DFT results

wurtzite indium nitride (P6₃mc, No. 186), Mo_In defect, in the q = +3 charge state by DFT (PBEsol) (remark: from a small supercell, whose images affect the defect strongly; the host's gap nearly or wholly closes in this functional) → stretching force constant between Mo and N (the nearest N) 17.0 eV/Å², stretching force constant between Mo and N (the 2nd to 4th nearest N) 15.5 eV/Å²